Rb2KYF6 (Fm-3m) by SevenNet-0 (machine-learned potential) -> formation energy -3.29 eV per atom
Zn8Se3Te5 (No. 156) by MS-PBEl (remark: doubtful: it includes the strain energy of another functional's geometry) -> formation energy -0.48 eV per atom
LaZnGa (Imm2) by DFT-LDA (remark: doubtful: it includes the strain energy of another functional's geometry) -> formation energy -0.53 eV per atom
Sn2SbTe2Se (Pm) by r2SCAN+rVV10 -> formation energy -0.19 eV per atom
Yb3InC (No. 221) by DFT (PBEsol) -> formation energy -0.05 eV per atom
CsMg2Cd2As3 (No. 115) by PET-MAD-S 1.6+D3(BJ) (machine-learned potential) -> formation energy -0.62 eV per atom
Ta3Pt4 (No. 139) by DFT (PBEsol) -> formation energy -0.67 eV per atom
Au5Al3 (P4/mmm) by r2SCAN-L (remark: doubtful: it includes the strain energy of another functional's geometry) -> formation energy -0.22 eV per atom
TiAu3 (No. 59) by DFT-LDA (remark: doubtful: it includes the strain energy of another functional's geometry) -> formation energy -0.38 eV per atom
TaVGe (No. 139) by SevenNet-l3i5 (machine-learned potential) -> formation energy -0.42 eV per atom
CaLiSb2 (No. 139) by DFT (PBEsol) -> formation energy -0.63 eV per atom
Cd3BeTe4 (No. 160) by HSE06 hybrid DFT -> formation energy -0.49 eV per atom
Au4Li4Ge (No. 139) by MACE-MPA-0 (machine-learned potential) -> formation energy -0.38 eV per atom
Ta3SnC (Cmcm) by r2SCAN meta-GGA -> formation energy -0.33 eV per atom
K2PdMg2Cl8 (No. 12) by r2SCAN meta-GGA -> formation energy -1.80 eV per atom
Nb3W2Mo3 (No. 71) by PET-OMat-S (machine-learned potential) -> formation energy -0.09 eV per atom
Cr2HgN (Pmmn) by DFT (PBEsol) -> formation energy -0.17 eV per atom
SnTe (No. 139) by PET-MAD-S 1.6 (machine-learned potential) -> formation energy -0.26 eV per atom; vs experimental value: SnTe (Fm-3m): formation enthalpy = -60.7 kJ/mol, or -0.315 eV/atom (298 K)
NiZn2Ga (P63/mmc) by DFT (PBEsol) -> formation energy -0.24 eV per atom
In3Ga2AsSb4 (Imm2) by TM (remark: doubtful: it includes the strain energy of another functional's geometry) -> formation energy -0.05 eV per atom
Ir4Ag3 (No. 139) by SevenNet-l3i5 (machine-learned potential) -> formation energy 0.14 eV per atom
Mg2TiO4 (No. 139) by HSE06 hybrid DFT -> formation energy -2.65 eV per atom; vs experimental value: Mg2TiO4 (Fd-3m): formation enthalpy = -2164 kJ/mol, or -3.2046 eV/atom (298 K)
FeRh2Ga3 (No. 123) by DFT (PBEsol) -> formation energy -0.53 eV per atom
LaY2RhPd2In3 (No. 38) by DFT-LDA -> formation energy -0.82 eV per atom
Cd4HgO5 (No. 12) by OFR2 (remark: doubtful: it includes the strain energy of another functional's geometry) -> formation energy -0.97 eV per atom
BaLaTi2O6 (No. 123) by BLYP (remark: doubtful: it includes the strain energy of another functional's geometry) -> formation energy -3.50 eV per atom
SbRhF6 (No. 148) by MS-PBEl -> formation energy -1.80 eV per atom
BiSbTe (No. 129) by DFT (PBEsol) -> formation energy 0.01 eV per atom
GaB4Sb3P2 (R3m) by HSE06 hybrid DFT (remark: doubtful: it includes the strain energy of another functional's geometry) -> formation energy 0.17 eV per atom
Au2Ag2SnBi (No. 63) by r2SCAN meta-GGA -> formation energy -0.03 eV per atom
TiMo2Se6 (No. 156) by HSE06+D3(BJ) (remark: doubtful: it includes the strain energy of another functional's geometry) -> formation energy -0.86 eV per atom
Lu3YO6 (R-3) by r2SCAN meta-GGA -> formation energy -3.86 eV per atom